Crystal  Case  Method  Remark  Result
the reaction CHCHCHC* → CCHCHC* + H* on Mo(110)  -  r2SCAN+rVV10//rev-vdW-DF2  the same calculation in rev-vdW-DF2 missed its lab check  E_TS − E_IS, with the adsorbed reactant as initial state 0.66 eV
decomposition of adsorbed CH3C(C)C(C)CH3 to adsorbed CH3C(C)CCH3 and adsorbed atomic carbon on the Ru(0001) surface  -  optB88-vdW//rev-vdW-DF2  the same calculation in rev-vdW-DF2 missed its lab check  E_TS − E_IS, with the adsorbed reactant as initial state 1.31 eV
F loss from adsorbed Mo(NH)F5 to give Mo(NH)F4* and F* on β-Mo2N(001) with Mo/N termination  -  optB88-vdW//rev-vdW-DF2  the same calculation in rev-vdW-DF2 missed its lab check  E_TS − E_IS, with the adsorbed reactant as initial state 0.34 eV
reaction Ti(CH3)2Cp2* → Ti(CH3)Cp2* + CH3* on Si-terminated C54-TiSi2(111) precovered with 8.8 Si per nm²  slab cell with a surface area of 1.82 nm²  r2SCAN+rVV10//rev-vdW-DF2  the same calculation in rev-vdW-DF2 missed its lab check on clean surfaces' barriers; a pose with a barely broken bond is lower; an adsorbed state may be short-lived; the search may have missed a lower arrangement of the layer; the top lies below the separated reactants or products  E_TS − E_IS, with the adsorbed reactant as initial state -0.03 eV
surface reaction CH3CH2CH2CH3_ads → CH3CH2CH2CH2_ads + H_ads on TiN(100), N/Ti termination  -  optB88-vdW//rev-vdW-DF2  the same calculation in rev-vdW-DF2 missed its lab check  E_TS − E_IS, with the adsorbed reactant as initial state 1.56 eV; transition-state energy referenced to the vapor-phase reactant 1.01 eV
the reaction Ir(cyclo[CH2CHCHCHCHCH])(EtCp)* → Ir(EtCp)* + cyclo[CH2CHCHCHCHCH]* on Ir(211)  -  RPBE//rev-vdW-DF2  close to its periodic image, so may depend on the cell's size; an earlier saddle may be higher  E_TS − E_IS, with the adsorbed reactant as initial state 0.08 eV
bond scission in adsorbed cyclo[CH2CH2CHCHCH] yielding CpH(ads) and H(ads) on HfN(100) with a terminating layer of Hf and N  -  rev-vdW-DF2  this method missed its lab check; the program warned about an electronic state  E_TS − E_IS, with the adsorbed reactant as initial state 1.14 eV
elementary step CH3I* + * → CH3* + I* on Rh(111)  -  RPBE//rev-vdW-DF2  -  E_TS − E_IS, with the adsorbed reactant as initial state 0.56 eV; transition-state energy referenced to the vapor-phase reactant 0.24 eV
H transfer from adsorbed CH4 to the Ni/Si-terminated NiSi(010) surface (unit cell with b < a < c) to give CH3* and H*  -  RPBE//rev-vdW-DF2  -  E_TS − E_IS, with the adsorbed reactant as initial state 1.52 eV; transition-state energy referenced to the vapor-phase reactant 1.59 eV
the reaction CH2CHCH2* → CH2CHCH* + H* on Si-terminated CoSi2(111) precovered with 16.1 Si per nm²  1.12 nm² cell  RPBE//rev-vdW-DF2  -  E_TS − E_IS, with the adsorbed reactant as initial state 1.46 eV; activation barrier for the back reaction starting from separately adsorbed products 1.35 eV